Computed values

DFT-PBEsol run on HgSbAs (R3m) finished: formation enthalpy = 0.07 eV atom⁻¹
PET-MAD-S 1.6 (machine-learned potential) run on Y4GePTe2 (No. 65) finished: formation enthalpy = -1.48 eV atom⁻¹
DFT-r2SCAN run on SrYLuH8 (No. 47), superlattice with 1/1 periodicity finished: formation enthalpy = -0.49 eV atom⁻¹
TM run on Ti2I5Br (No. 38) (remark: doubtful: it includes the strain energy of another functional's geometry) finished: formation enthalpy = -1.15 eV atom⁻¹
DFT-PBEsol run on AlInSe2 (No. 59), superlattice with 2/2 periodicity finished: formation enthalpy = -0.55 eV atom⁻¹
MACE-MPA-0+D3(BJ) (machine-learned potential) run on SrCaO2 (R-3m), 1 + 1 superlattice finished: formation enthalpy = -3.09 eV atom⁻¹
WC run on Nb4Co6SiGe (No. 164), superlattice with 1/1 periodicity (remark: doubtful: it includes the strain energy of another functional's geometry) finished: formation enthalpy = -0.43 eV atom⁻¹
PET-OMat-S (machine-learned potential) run on TiRh3 (Pm-3m) finished: formation enthalpy = -0.63 eV atom⁻¹
DFT-PBEsol run on CrHfCN (No. 119), superlattice with 1/1 periodicity finished: formation enthalpy = -0.78 eV atom⁻¹
TM run on Zn2Cd2SSeTe2 (No. 5), superlattice with 1/1 periodicity (remark: doubtful: it includes the strain energy of another functional's geometry) finished: formation enthalpy = -0.45 eV atom⁻¹
DFT-r2SCAN run on Mg4RhNi2Ag (No. 166) finished: formation enthalpy = -0.21 eV atom⁻¹
PET-OMat-S (machine-learned potential) run on Co4LiGaGe2 (No. 123), superlattice with 1/1 periodicity finished: formation enthalpy = -0.22 eV atom⁻¹
DFT-r2SCAN run on Sc3BiS2 (No. 71) finished: formation enthalpy = -1.57 eV atom⁻¹
DFT (LDA) run on Ti3Al (No. 59) (remark: doubtful: it includes the strain energy of another functional's geometry) finished: formation enthalpy = -0.26 eV atom⁻¹; vs experiment: Ti3Al (ε): formation enthalpy = -110 kJ/mol
DFT-HSE06 run on Y2InGaC2O2 (No. 156), superlattice with 2/2 periodicity finished: formation enthalpy = -1.35 eV atom⁻¹
PET-OMAD-S (machine-learned potential) run on Rb2AgP (Cmcm) finished: formation enthalpy = -0.30 eV atom⁻¹
DFT (LDA) run on ScTaN2 (No. 160) (remark: doubtful: it includes the strain energy of another functional's geometry) finished: formation enthalpy = -1.98 eV atom⁻¹
OFR2 run on MgNb2C (R-3m) finished: formation enthalpy = -0.34 eV atom⁻¹
DFT-HSE06 run on MgAgAs (No. 129) finished: formation enthalpy = -0.37 eV atom⁻¹
DFT (LDA) run on Pb2H2O2ClBr (P3m1) finished: formation enthalpy = -1.37 eV atom⁻¹
DFT-HSE06 run on Pd4Au (No. 71) (remark: doubtful: it includes the strain energy of another functional's geometry) finished: formation enthalpy = -0.04 eV atom⁻¹
DFT-PBEsol run on AsPTe2S4 (P1), 2 + 2 superlattice finished: formation enthalpy = -0.02 eV atom⁻¹
OFR2 run on HfMn2As2 (I4/mmm) (remark: doubtful: it includes the strain energy of another functional's geometry) finished: formation enthalpy = -0.26 eV atom⁻¹
DFT-r2SCAN run on Ta2NbMo3 (No. 166) finished: formation enthalpy = 0.02 eV atom⁻¹